Simulation summary

We ran r2SCAN meta-GGA on RuPt (No. 129) and found that its ρ(300 K) is 9.3 uOhm cm. When Au2In2BiSb (P-4m2) (+1% biaxial strain in the (001) plane) is calculated with PET-OMat-S (machine-learned potential) (remark: without LO-TO splitting), the highest phonon wavenumber at q = 0 (without LO–TO splitting) is 120 1/cm. When Sn2Zn2S3Se (P3m1) is calculated with r2SCAN meta-GGA, the theoretical band gap is 0.46 eV. When GeB<sub>2</sub>ZrS<sub>3</sub>O<sub>3</sub> (No. 1) is calculated with HSE06 hybrid DFT, the Debye temperature (elastic) is 324.0 K. We ran DFT-LDA on Sn<sub>2</sub>SiGe<sub>3</sub> (No. 8) and found that its mean atomic volume is 24.8 A^3/atom. When Ba<sub>3</sub>Sc<sub>2</sub>Cu<sub>2</sub>O<sub>5</sub>S<sub>2</sub> (No. 139) is calculated with MACE-MPA-0 (machine-learned potential), the mean atomic volume is 17.0 A^3/atom. When SrCaN<sub>4</sub> (No. 5) (+2% uniaxial strain parallel to [010]) is calculated with DFT (PBEsol), the average DOS within approximately ±0.2 eV of the Fermi level is 0.434 states/eV per atom, the strain-induced change in total energy is 1.061 meV atom⁻¹ and the uniaxial tensile stress (negative in compression) is 1.182 GPa. We ran SevenNet-l3i5 (machine-learned potential) on SrMg2Pd (R3m) and found that its incompressibility is 33 GPa. We ran DFT (PBEsol) on Nb<sub>4</sub>Mn (No. 87) ((001) plane strained biaxially by +1%) and found that its average DOS within approximately ±0.2 eV of the Fermi level is 0.900 states/eV per atom, its strain-induced change in total energy is 2.889 meV atom⁻¹ and its mean in-plane stress σ<sub>∥</sub> (positive = tensile) is 2.913 GPa. We ran DFT (PBEsol) on Ni3Sn (P63/mmc) (-1.6% biaxial strain in the (10-10) plane) (remark: without LO-TO splitting) and found that its highest phonon wavenumber at q = 0 (without LO–TO splitting) is 293 1/cm. When FrRbK<sub>2</sub>OBr<sub>2</sub> (No. 107) is calculated with r2SCAN meta-GGA (remark: doubtful), the directional harmonic mean hole mass ⟨1/m<sub>h</sub>*⟩⁻¹ is 1.817 m0. We ran HSE06 hybrid DFT on Mg<sub>2</sub>LiInSe<sub>4</sub> (No. 8) and found that its theoretical band gap is 2.27 eV. We ran DFT (PBEsol) on Mg2CdZnO4 (I-42m) and found that its minimum optical phonon frequency ω<sub>min</sub> at the Γ point (imaginary modes negative) is 123.9 1/cm, its ⟨ε<sub>∞</sub>⟩ is 4.196, its average lattice thermal conductivity at 300 K is 19.75 W/(m·K), its κ<sub>lat</sub> ⊥ c at 300 K is 22.33 W/(m·K), its κ<sub>L</sub> along the c axis at 300 K is 14.58 W/(m·K) and its mean κ<sub>lat</sub> of the monoisotopic crystal at T = 300 K is 20.77 W/(m·K). We ran DFT (PBEsol) on Ga<sub>2</sub>B<sub>2</sub>N<sub>2</sub>SbAs (No. 8) and found that its mean atomic volume is 13.8 A^3/atom. We ran HSE06 hybrid DFT on V<sub>4</sub>Ni (No. 12) ((001) plane strained biaxially by +3%) and found that its average DOS within approximately ±0.2 eV of the Fermi level is 0.645 states/eV per atom, its strain-induced change in total energy is 22.29 meV atom⁻¹ and its mean in-plane stress σ<sub>∥</sub> (positive = tensile) is 9.736 GPa. When Fe<sub>3</sub>NiB<sub>2</sub> (No. 42) is calculated with vdW-DF, the average DOS within approximately ±0.2 eV of the Fermi level is 0.624 states/eV per atom, the spin polarization near E<sub>F</sub> is -16.53 % and the largest atomic spin magnetic moment is 2.134 μB. We ran DFT (PBEsol) on MgHg3RhNi (C2/m) (at 4 GPa) and found that its average DOS within approximately ±0.2 eV of the Fermi level is 0.423 states/eV per atom. We ran DFT (PBEsol) on AgCuGa<sub>2</sub>O<sub>4</sub> (No. 187) ((0001) plane strained biaxially by -1.2%) and found that its theoretical band gap is 0.42 eV. We ran HSE06 hybrid DFT on fluorite-type PtSn<sub>2</sub> (No. 225) ((111) plane strained biaxially by +2%) and found that its minimum optical phonon frequency ω<sub>min</sub> at the Γ point (imaginary modes negative) is 116.9 1/cm. We ran rev-vdW-DF2 on Pb3Sn3S2Se4 (P-3m1) (+1.5% uniaxial strain along [1-100]) and found that its mean atomic volume is 28.5 A^3/atom. When Hf<sub>2</sub>N<sub>2</sub>Se (No. 194) ((0001) plane strained biaxially by +1.5%) is calculated with DFT (PBEsol) (remark: without LO-TO splitting), the highest phonon wavenumber at q = 0 (without LO–TO splitting) is 636 1/cm. We ran r2SCAN meta-GGA on Mg<sub>2</sub>Zn<sub>3</sub>S<sub>2</sub>SeTe<sub>2</sub> (No. 8) and found that its ⟨ε<sub>∞</sub>⟩ is 5.713 and its long-wavelength index of refraction (isotropic average) is 2.390. When Cd<sub>2</sub>Ge<sub>2</sub>P<sub>3</sub>As (No. 5) is calculated with WC, the mean atomic volume is 22.9 A^3/atom. When Mg<sub>6</sub>Zn<sub>3</sub>Cd (No. 8) is calculated with PET-MAD-S 1.6 (machine-learned potential), the mean atomic volume is 19.9 A^3/atom.